Computed values

LAK run on B2 NiMn in Pm-3m, +1.5% uniaxial strain along [001] finished: magnetic moment per atom = 2.47 μB/atom
r2SCAN run on Zn3Mg2S4Te in R3m, #160 finished: softest optical mode frequency at q = 0 (negative if unstable) = 30.38 cm⁻¹
PBEsol run on LaN in P63/mmc, #194 finished: single-crystal elastic constant C33 = 193.1 GPa, single-crystal elastic constant C44 = 51.91 GPa, VRH Poisson's ratio = 0.410
MACE-MPA-0 (machine-learned potential) run on Al4NiPtRh2 in R-3m, #166 (remark: without LO-TO splitting) finished: highest phonon wavenumber at q = 0 (without LO–TO splitting) = 313 cm⁻¹